First-principles data

[LDA+U] La2Pd6In [P-3m1] (remark: doubtful): density of states within about 0.2 eV of the Fermi level = 0.328 states/eV per atom
[SCAN+rVV10] ScPt5Ga2 [I4/mmm]: density of states within about 0.2 eV of the Fermi level = 0.228 states/eV per atom
[rev-vdW-DF2] Ti2Cu2WRu3 [P4mm], on the lattice of Ta2Ti2WRu3: density of states within about 0.2 eV of the Fermi level = 0.708 states/eV per atom
[DFT-HSE06] ZrMoSi [P-62m]: density of states within about 0.2 eV of the Fermi level = 0.812 states/eV per atom
[DFT-PBEsol] LaInH6 [R-3m]: density of states within about 0.2 eV of the Fermi level = 0.158 states/eV per atom
[WC] SmAu2Ge2 [I4/mmm]: density of states within about 0.2 eV of the Fermi level = 1.883 states/eV per atom, spin polarisation near the Fermi level = 83.91 %, largest spin moment on one atom = 5.590 μB
[DFT-PBEsol] Ce2CuRuSi2 [P-4m2], +0.75% biaxial strain in the (001) plane (remark: doubtful): density of states within about 0.2 eV of the Fermi level = 2.359 states/eV per atom
[DFT-PBEsol] L12 Pt3Ag [Pm-3m], +1% uniaxial strain along [110] (remark: doubtful): density of states within about 0.2 eV of the Fermi level = 0.918 states/eV per atom
[WC] LaAgZn2 [Fm-3m]: density of states within about 0.2 eV of the Fermi level = 0.441 states/eV per atom, mean Fermi velocity = 4.681 10⁵ m/s
[DFT-r2SCAN] Fe2Pt [C2/m], at 3 gigapascals: density of states within about 0.2 eV of the Fermi level = 0.629 states/eV per atom, spin polarisation near the Fermi level = -56.21 %, largest spin moment on one atom = 3.041 μB
[DFT-HSE06] AsAl3N2P2 [P3m1]: density of states within about 0.2 eV of the Fermi level = 0.229 states/eV per atom
[r2SCAN-L] AuGeSb [F-43m], +3% uniaxial strain along [110], other dimensions held: density of states within about 0.2 eV of the Fermi level = 0.292 states/eV per atom, mean Fermi velocity = 7.150 10⁵ m/s, energy relative to the unstrained cell = 4.443 meV/atom, uniaxial stress, positive in tension = 2.283 GPa
[TM] SrMgAg2In2 [P-3m1]: density of states within about 0.2 eV of the Fermi level = 0.428 states/eV per atom
[BEEF-vdW] Mn2Ir [Fd-3m]: density of states within about 0.2 eV of the Fermi level = 1.226 states/eV per atom, spin polarisation near the Fermi level = 48.73 %, largest spin moment on one atom = 1.071 μB
[DFT-r2SCAN] ordered NiZr0.5Ti0.5 [C2/m]: density of states within about 0.2 eV of the Fermi level = 0.553 states/eV per atom
[r2SCAN+rVV10] Sn2Pb5Si [Pmm2]: density of states within about 0.2 eV of the Fermi level = 0.205 states/eV per atom